According to PBEsol, the (100) surface plane of CaHOF [Pmn2_1, orthorhombic] (5.3 Å slab) has an ionization energy of 5.1 eV.
At the BEEF-vdW level, the (100) surface plane of ScAgTe2 [P-42_1m, tetragonal] (13.4 Å slab) shows an ionization energy of 5.5 eV.